First-principles data

compound  space group  method  result
monoclinic Nb5V2Mo5  C2/m  r2SCAN  volume 16 Å³/atom
triclinic C14H18BrClN2  P-1  r²SCAN+rVV10  energy above hull 244 meV/atom; cohesive energy 4.57 eV/atom; density 1.59 g/cm³
orthorhombic ScMnGe  Pnma  r2SCAN  formation energy -0.7 eV/atom
monoclinic CsH2BrF8  C2/m  r2SCAN  electrons per atom (filled shells, Cs 5p) 6.0; band centre from the valence band top (filled shells, Cs 5p) -5.02 eV; electrons per atom (filled shells, H 1s) 0.2; band centre from the valence band top (filled shells, H 1s) -6.22 eV; electrons per atom (filled shells, Br 4p) 2.2; band centre from the valence band top (filled shells, Br 4p) -7.13 eV
cubic LaPtCu4  F-43m  r2SCAN  field gradient Vzz (La) 0.00 ×10²¹ V/m²; field gradient Vzz (Pt) 0.00 ×10²¹ V/m²; field gradient Vzz (Cu) -3.39 ×10²¹ V/m²; field gradient's asymmetry (Cu) 0.00; quadrupole coupling size (Cu) 18.0 MHz; highest NQR line (Cu) 9.02 MHz
trigonal sulphur  P3_221  r²SCAN+rVV10  nearest neighbours (S–S) 2.06 Å
orthorhombic BaPb2Se3  Immm  HSE06  calculated band gap 1.9 eV
BaY2S4  Pnma  r²SCAN+rVV10  electrons per atom (filled shells, Ba 5p) 6.0; band centre from the valence band top (filled shells, Ba 5p) -11.91 eV; electrons per atom (filled shells, Y 4d) 1.7; electrons per atom (filled shells, S 3p) 5.0; band centre from the valence band top (filled shells, S 3p) -1.69 eV
orthorhombic Zr2V3Ge4  Pnma  r2SCAN  mean Bader basin volume (Zr) 14.5 Å³; mean Bader basin volume (V) 11.4 Å³; mean Bader basin volume (Ge) 20.0 Å³
monoclinic Ca2NpVO6  P2_1/c  r2SCAN  hole mass (along a) 1.4 m_e; hole mass (along b) 2.9 m_e
triclinic CsTlCo2Br8  P-1  r²SCAN+U+rVV10  largest spin moment within a sphere 2.78 μB
ScTiCu4Al2  P4/mmm  r2SCAN  colour CIELAB (L*) 70; colour CIELAB (a*) 6; colour CIELAB (b*) 2; colour CIELAB (C*) 7
monoclinic SrB2Br8  C2/c  r²SCAN+rVV10 shifted to the HSE06 gap  refractive index at long wavelengths 1.82; electronic permittivity 3.31; refractive index at 589 nm 1.85; birefringence at long wavelengths 0.024; birefringence at 589 nm 0.026; Abbe number 37
ScCo2B2C  I4/mmm  r2SCAN  nearest neighbours (B–C) 1.49 Å; nearest neighbours (Co–B) 2.05 Å; nearest neighbours (Sc–C) 2.36 Å
monoclinic Bi3AlMo2O12  C2/c  r2SCAN  bulk over shear modulus 2.05; longitudinal sound speed 4.47 km/s; transverse sound speed 2.43 km/s; mean sound speed 2.71 km/s; Debye temperature 338 K; minimum lattice thermal conductivity 0.91 W/(m K)
triclinic C4H12F6N10Si  P-1  r²SCAN+rVV10  elastic constant (C45) -5.0 GPa; elastic constant (C46) -2.9 GPa; elastic constant (C56) 11.3 GPa
TiNiIrZn  I-4m2  r2SCAN  interband ε2 (0.5 eV) 26; interband ε2 (0.75 eV) 30; interband ε2 (1 eV) 23; interband ε2 (1.25 eV) 25; interband ε2 (1.5 eV) 25; interband ε2 (2 eV) 26
monoclinic CaCoP4O12  C2/c  r²SCAN+U  bulk modulus 53 GPa
triclinic C12H16B2CaO6  P-1  r²SCAN+rVV10  elastic constant (C44) 3.3 GPa; elastic constant (C55) 8.3 GPa; elastic constant (C66) 14.8 GPa; elastic constant (C14) 1.6 GPa; elastic constant (C15) 0.6 GPa; elastic constant (C16) 0.9 GPa
monoclinic Na2MgZr2Se6  C2/m  r²SCAN+rVV10 shifted to the HSE06 gap  refractive index at 589 nm (perpendicular to the ab plane) 2.73; refractive index at 589 nm (along a) 3.36; refractive index at 589 nm (along b) 3.37
MgWRh2  P4/mmm  r2SCAN  colour CIELAB (L*) 81; colour CIELAB (a*) 1; colour CIELAB (b*) 1; colour CIELAB (C*) 2
CaAu2InGa  P4/nmm  r2SCAN  colour CIELAB (L*) 89; colour CIELAB (a*) -4; colour CIELAB (b*) 11; colour CIELAB (C*) 12
monoclinic Ni2Rh2Ir5  C2/m  r2SCAN  nearest neighbours (Rh–Rh) 2.60 Å; nearest neighbours (Ni–Ir) 2.61 Å; nearest neighbours (Ir–Ir) 2.65 Å
monoclinic W2Ni6Ru  C2/m  r2SCAN  states at Fermi level with spin-orbit coupling 0.75 per eV per atom; cohesive energy with spin-orbit coupling 5.39 eV/atom
tetragonal Pt9ZnSn2  P4/mmm  r2SCAN  bulk modulus 226 GPa
monoclinic Ba2W3O10  C2/m  r²SCAN+U  bulk over shear modulus 2.04; longitudinal sound speed 5.05 km/s; transverse sound speed 2.75 km/s; mean sound speed 3.07 km/s; Debye temperature 382 K; minimum lattice thermal conductivity 1.0 W/(m K)
rhombohedral YMn2Si  R3m  r2SCAN  states at the Fermi level per eV per atom of its element (Y 4d) 0.37; states at the Fermi level per eV per atom of its element (Mn 3d) 0.54; states at the Fermi level per eV per atom of its element (Si 3p) 0.096
triclinic C13H11Cl2CuN3OS  P-1  r²SCAN+rVV10 shifted to the HSE06 gap  refractive index at 589 nm (nearly perpendicular to the bc plane) 1.75; refractive index at 589 nm (at 33° from b) 2.01; refractive index at 589 nm (at 51° from c) 2.08
rhombohedral RbCe2(PO4)3  R-3c  r2SCAN  energy above hull 0.0 meV/atom; cohesive energy 5.85 eV/atom; density 3.53 g/cm³
monoclinic PbGaIBr4  C2/m  r²SCAN+rVV10  mean Bader basin volume (Pb) 26.6 Å³; mean Bader basin volume (Ga) 12.8 Å³; mean Bader basin volume (I) 51.3 Å³; mean Bader basin volume (Br) 39.2 Å³
monoclinic Ba3GaI2  C2/m  HSE06  sizes of the largest moments within atomic spheres (Ga) 0.30 μB
tetragonal Ta5Ge3  I4/mcm  r2SCAN  resistivity times mean free path along worst axis 29.9 ×10⁻¹⁶ Ω m²